First-principles data

crystal & space group & system & method & mean electron mass [electron masses] & experiment \\
\hline
anatase titanium dioxide & - & - & HSE06 with spin-orbit coupling where it matters, over all directions & 0.64 & electron mass = 1 m_e (anatase, single crystal) \\
SrSe$_{2}$ & P6$_{3}$/mmc, No. 194 & - & HSE06 with spin-orbit coupling where it matters, over all directions & 0.79 & - \\
Mg$_{4}$TiN$_{4}$ & P$\bar{1}$, No. 2 & - & r2SCAN, without spin-orbit coupling, over all directions & 0.49 & - \\
HfSn$_{2}$S$_{4}$ & Pnma, No. 62 & carriers: electrons & HSE06 with spin-orbit coupling where it matters, over all directions & 0.67 & - \\
Ba$_{2}$PtTiO$_{6}$ & Fm$\bar{3}$m, No. 225 & - & r2SCAN, without spin-orbit coupling, over all directions & 0.41 & - \\
Zn$_{2}$GaPN$_{4}$ & Pmn2$_{1}$, No. 31 & - & r2SCAN, without spin-orbit coupling, over all directions & 0.31 & - \\
ScRhO3 & R3c & - & r2SCAN+rVV10, without spin-orbit coupling, over all directions & 2.83 & - \\
ZnInNS & P3m1, No. 156 & - & HSE06 with spin-orbit coupling where it matters, over all directions & 0.13 & - \\
ordered Cd$_{0.75}$Zn$_{0.25}$S & I$\bar{4}$2m, No. 121 & - & r2SCAN, without spin-orbit coupling, over all directions & 0.17 & - \\
Bi2HfO4S & P21/c & - & r2SCAN+rVV10, without spin-orbit coupling, over all directions & 0.30 & - \\
YCrS3 & Pnma & - & r2SCAN, over all directions & 0.54 & - \\
BeGa$_{2}$O$_{4}$ & Pnma, No. 62 & carriers: electrons & HSE06 with spin-orbit coupling where it matters & 0.33 & - \\